Simulation summary

Calculations on Au1 Cs1 K1 P1 (P2₁/m, #11) (under 4 GPa) with PBEsol+D3(BJ) yield a calculated min. direct gap of 0.729 eV.
With HSE06 hybrid DFT, we obtain for Ca1 Hf2 O6 Sr1 (Imm2, #44) a calculated min. direct gap of 5.757 eV.